Computed values

| Compound | Symmetry | System | Functional | Remark | Result |
|---|---|---|---|---|---|
| Pca2₁ Hf0.5Zr0.5O2 with 3.12% Mg on cation sites, compensated by vacancies on 1.56% of O sites | - | (001) film at -2% biaxial strain, one quasi-random Zr16Hf15MgO63 cell, single domain, axis 1 the long one and 3 along the polarization as counted from fluorite | DFT (LDA) | not checked against measurements | second-order elastic constant C44 85 GPa; second-order elastic constant C55 96 GPa; second-order elastic constant C66 138 GPa |
| β-Ga2O3 | C2/m | Fe on Ga's site, charge +1, spin 2, on the Ga site with 6 O at a mean 2.00 Å, about C1 symmetry, nucleus: O with 1 Fe at 1.87 Å and 2 Ga at 1.88 Å, 1.87 Å from the atom with the most spin | r²SCAN on HSE06 geometries | the ground state is unsure | ¹⁷O quadrupole coupling constant 6.33 MHz; net spin within the atom's Voronoi cell 0.076 electrons |
| a free-standing (010) film of 7 cation layers cut from monoclinic (P21/c) HfO2 | - | bare | HSE06 on r²SCAN+rVV10 geometries | not checked against measurements | surface energy σ (mean of both faces) 1.47 J m-2; excess energy over the monoclinic bulk crystal (space group P21/c) 344.2 meV per cation; absolute vacuum-level difference between the two surfaces 0.00 eV |
| regular O site near the interface between amorphous InGa3Zn2O8 and amorphous Al2O3 on top of it | - | 0.8 Å into the amorphous InGa3Zn2O8 from interface 2, total charge +1, reaction: O-H → H on another O, sought towards the channel's middle | HSE06 + transition-state theory with a kT/h prefactor | one path at one site in one model; an end point may not be fully relaxed; a higher saddle may be missing; not checked against measurements | common logarithm of the zero-point-corrected back-reaction rate in s⁻¹ at 125 °C 5.9; common logarithm of the zero-point-corrected back-reaction rate in s⁻¹ at 400 °C 9.0 |
| an isolated pair of neutral Tc and Pd atoms | - | lowest electronic state found, relative to the separate atoms | scalar-relativistic r²SCAN | not checked against measurements | interatomic potential at 0.3 Å 11558.3 eV; interatomic potential at 0.35 Å 7949.4 eV; interatomic potential at 0.4 Å 5471.0 eV; interatomic potential at 0.45 Å 3876.1 eV; interatomic potential at 0.5 Å 2841.2 eV; interatomic potential at 0.6 Å 1623.5 eV |
| HfF4(100) slab with one more HfF4 unit | - | reaction Hf* + 4 F* + SiCl4(g) → HfF3Cl(g) + SiFCl3(g) at the added Hf atom (originally bonded to 6 F), 1.52 nm² cell | RPBE//r²SCAN+rVV10 | r2SCAN+rVV10 missed its lab check on which materials etch | overall reaction energy, normalized per atom removed -0.37 eV |
| the reaction CH3CH(CH3)OH* → CH3CH(CH2)OH* + H* on Ru(0001) | - | - | RPBE//rev-vdW-DF2 | not checked against measurements | reaction energy E_rxn, non-interacting separate adsorbates 0.12 eV |
| the reaction 1/2 [RhCl(PF3)2]2(g) + 3/2 SiH2Cl2(g) → RhSi(s) + 2 PF3(g) + 1/2 SiCl2(g) + 3 HCl(g) | - | - | ωB97M(2) with measured sublimation enthalpies and rev-vdW-DF2's formation energy of the solid | the same calculation in ωB97M-V missed its lab check | enthalpy change of the reaction at 298 K 1.62 eV |
| metal-ferroelectric-metal stack of (001)-oriented P4mm KNbO3 and Pd(001) electrodes at zero bias | - | 17 cation planes thick, ending in KO, fcc Pd strained to fit the film, abrupt single-domain model, at the interface that the polarization points toward | r²SCAN+rVV10 | not checked against measurements | distance along the interface normal from the film's last cations to the 1st electrode layer 2.54 angstrom; out-of-plane buckling of the electrode's atomic layer adjacent to the film 0.41 angstrom; Bader charge summed over the near half of the electrode, per interface area 0.58 e/nm²; average Bader charge per O atom in the film's outermost O layer -1.13 e; max. height of film O above the film's terminating cation layer 0.15 angstrom |
| gas-phase ion-pair formation e⁻ + TiCp(OMe)3 → TiCp(OMe)2⁺ + OCH3⁻ + e⁻ | - | - | PBE0-D3(BJ)//ωB97X-D3(BJ) | not checked against measurements | 0 K thermochemical threshold energy 8.36 eV |
| a-In-Ga-Zn-O (In:Ga:Zn = 1:3:2) containing an O_i defect | - | at a site where it rests at charge 0 as a peroxide ion, with O bonded to Ga at 1.88 Å, Zn at 2.08 Å, and O bonded to Ga at 1.84 Å | DD-PBE0 | a learned potential made the glass; not checked against measurements, and a related check on crystals missed; a single hole may be bound too weakly; one site in one model | Ec − ε(0/-1) 1.58 eV; Ec − ε(-1/-2) 2.01 eV; acceptor ionization energy (0/-1) 2.39 eV; ε(-1/-2) − Ev 1.97 eV |
| gas-phase dissociative electron attachment e⁻ + GaH3(SMe2) → GaH2(SMe2) + H⁻ | - | - | r²SCAN-D4//ωB97X-D3(BJ) | not checked against measurements | 0 K thermochemical threshold energy 2.70 eV |
| hydrogenated amorphous silicon carbide (SiC:H) with 42% H (modelled as Si40C44H60) | - | reaction Si-Si + H2 → Si-H + H-Si of one molecule with one Si-Si bond, at one 2.41 Å bond picked as typical, with the attacked Si bonded to 3 C and 1 Si, and the leaving Si to 3 C and 1 Si at angles of 100°, 104° and 118° to the bond | r²SCAN+rVV10 | not checked against measurements; the glass is a bond-switching model; other bonds change too; the molecule is no longer intact at the start | energy of the unreacted molecule adjacent to the bond vs. the isolated molecule and guest-free glass 1.81 eV |
| SrPtIn4 | Cmcm | r2SCAN structure, axes a < c < b | HSE06 + Boltzmann transport with a constant mean free path | not checked against measurements | orbital magnetoresistance with the field perpendicular to the current (three-axis average, field × mean free path = 100 T nm) 3.4 %; orbital magnetoresistance with the field perpendicular to the current (three-axis average, field × mean free path = 1000 T nm) 63 %; ordinary (orbital) longitudinal magnetoresistance averaged over three axes at a field–mean-free-path product of 100 T nm 1.2 %; ordinary (orbital) longitudinal magnetoresistance averaged over three axes at a field–mean-free-path product of 1000 T nm 19 % |
| gas-phase reaction SiH3N(CH3)2 → HN(CH3)2 + SiH2 | - | - | PBE0-D3(BJ) | the same calculation in ωB97M-V missed its lab check on main-group barriers; the saddle lies below the separated products | activation enthalpy at 298 K (one step) 260.7 kJ/mol; single-step activation entropy at 298 K and 1 bar 2 J/(mol K) |
| elementary step CH3N(C)CH2* → CH2N(C)CH2* + H* on the Ni-terminated (100) surface of δ-Ni2Si (axes b < a < c) | - | - | r²SCAN+rVV10//rev-vdW-DF2 | not checked against measurements | reaction energy E_rxn, non-interacting separate adsorbates 0.25 eV |